SrBiO2Cl [I4_1/amd]; r2SCAN; density: 6.04 g/cm³; energy above competing phases: -50 meV/atom; cohesive energy: 4.44 eV/atom
Li4SrAs2 [R-3m]; r²SCAN+rVV10; volume: 19.0 Å³/atom